First-principles data

NiC2N2SeS [Cm], spins parallel | revM06 | magnetic moment 0.29 μB per atom